DFT results

According to PBEsol, ZrNb2C2 (No. 71) (remark: without LO-TO splitting) has a highest zone-center phonon of 626 cm-1.
At the r²SCAN level, Nb2InC MAX phase (No. 194) (remark: without LO-TO splitting) shows a highest zone-center phonon of 625 cm-1.
According to PET-OMat-S (machine-learned potential), HfRu2Cd (No. 123) (remark: without LO-TO splitting) has a highest zone-center phonon of 228 cm-1.
According to HSE06, Y2AsO2 (No. 139) (remark: without LO-TO splitting) has a highest zone-center phonon of 572 cm-1.
At the PET-OMAD-S (machine-learned potential) level, Cu3Sn (No. 194) (remark: without LO-TO splitting) shows a highest zone-center phonon of 215 cm-1.
According to PBEsol, Ti2Rh (No. 139) (uniaxial [001] strain of -1%) (remark: without LO-TO splitting) has a highest zone-center phonon of 348 cm-1.
At the CHGNet 0.3.0 (machine-learned potential) level, Fe5NiGa2 (No. 139) (-1% isotropic strain within the (100) plane) (remark: without LO-TO splitting) shows a highest zone-center phonon of 216 cm-1.
According to SevenNet-0 (machine-learned potential), ScZrS (No. 129) (remark: without LO-TO splitting) has a highest zone-center phonon of 271 cm-1.
According to HSE06+D3(BJ), Cu2SiO3 (Cmc21) (+1.6% biaxial strain in the (100) plane) (remark: without LO-TO splitting) has a highest zone-center phonon of 1116 cm-1.
According to r²SCAN, MgCd3S4 (No. 156) (uniaxial [0001] strain of +1.5%) (remark: without LO-TO splitting) has a highest zone-center phonon of 359 cm-1.
According to PET-MAD-S 1.6+D3(BJ) (machine-learned potential), CsPbSb (No. 186) (remark: without LO-TO splitting) has a highest zone-center phonon of 142 cm-1.
According to r²SCAN, ScYO3 (No. 11) (remark: without LO-TO splitting) has a highest zone-center phonon of 667 cm-1.